Q: What does LAK on r2SCAN geometries give for an O atom (bonded to 2 In and 2 Zn; 2.76 Å from the defect) at an O vacancy holding one H (charge -1; as H on metal; the missing O was bonded to 1 In and 2 Zn; nearest metals Zn at 1.8 Å, In at 2.1 Å, Zn at 2.8 Å, Zn at 2.8 Å and Zn at 3.0 Å) in a-InGaZnO (In:Ga:Zn = 1:3:6) (remark: such values missed their lab check; a learned potential made the glass; it may ionize in a larger cell; metals trap two of the electrons, and in HSE06 such forms are almost never as stable as charge +1)?
A: The C_Q (e²qQ/h) of ¹⁷O is -1.97 MHz.